Au (Fm-3m), -0.75% uniaxial strain along [111] by r2SCAN (remark: doubtful: the k-mesh, or the interpolation on it, may be too coarse) → energy relative to the unstrained cell -0.251 meV/atom, uniaxial stress, positive in tension 0.095 GPa